First-principles data

- scheelite-type CaZnF4: r2SCAN+U, scaled to measurement energy of Mn²⁺'s emission from r2SCAN+U 2.14 eV
- Gd3GaO (Pm-3m): r2SCAN+rVV10 volume 21.2 Å³ per atom
- La-Co-Pd compound La6CoPd2 (P21/c): r2SCAN formation energy -0.37 eV per atom
- Tb3NiSi2 (terbium nickel silicide) (Pnma), (102)-oriented surface: r2SCAN work function 2.98 eV
- Fe2VAl (Fm-3m), (110) surface, no spin: r2SCAN+rVV10 work function 4.87 eV
- CsVOF4 (Pnma): r2SCAN formation energy -3.09 eV per atom
- KAsO3 (P212121): DD-r2SCANH with spin-orbit coupling excess of the least direct gap over the band gap by DD-r2SCANH 0.06 eV
- AgIrS2 (silver iridium sulfide) (R-3m), neutral S vacancy defect (Vac_{S}): r2SCAN change of the net moment by a vacancy 0.00 μB
- schafarzikite-type ZnSb2O4(110) surface: r2SCAN semilocal electron affinity 3.85 eV, semilocal ionisation energy 6.88 eV
- Ba-Ca-Bi compound BaCaBi3 (Pnna), (110)-oriented surface: r2SCAN (remark: on (110), N next to Ba and Ca, H to Ba and Bi) barrier to splitting adsorbed NH3 in r2SCAN 1.24 eV, barrier to splitting gaseous NH3 in r2SCAN 0.39 eV, transition-state energy for splitting NH3 in r2SCAN 0.389 eV
- BiSb2Se2 (C2/m), spin polarisation off: r2SCAN+D4 volume 30.1 Å³ per atom
- ordered Ge0.125Si0.875(211) surface (P-43m): r2SCAN surface energy 1.53 J/m²
- rosiaite-type CaSb2O6: HSE06 theoretical least direct gap 5.05 eV, theoretical band gap with spin-orbit coupling 4.75 eV [measured: band gap = 3.6 eV (layered structure)]
- Cs2MgTe2 (cesium magnesium telluride) (Ibam): r2SCAN bulk modulus 15 GPa
- ThWGe2 (thorium tungsten germanide) (Pnma), (210)-oriented surface: r2SCAN+rVV10 surface energy 1.36 J/m²
- FeCo7 (Im-3m): r2SCAN volume 11.1 Å³ per atom